Computed values

| Compound | Case | Theory | Remark | Result |
|---|---|---|---|---|
| rearranged form of amorphous HfO2 with F, then modified (added HF: 3.3 per nm²) | recoil ejection of OH from the surface, kick along the outward normal to the group OH as a whole, which has 3 O-Hf bonds to the surface and whose O lies 3.07 Å below the highest atom, 1.19 nm² cell at 0 K | r²SCAN | not checked against measurements; a learned potential made the glass | ΔE for removal of neutral OH to infinity (all atoms frozen) 6.71 eV |
| unterminated amorphous InGaZnO4 | recoil ejection of O from the surface, kick along the outward normal to the O atom, which has 2 O-Ga bonds to the surface and lies 0.38 Å below the highest atom, 1.16 nm² cell at 0 K | RPBE on r2SCAN geometries | not checked against measurements; a learned potential made the glass | rigid dissociation energy for loss of neutral O (no atoms relaxed) 5.81 eV |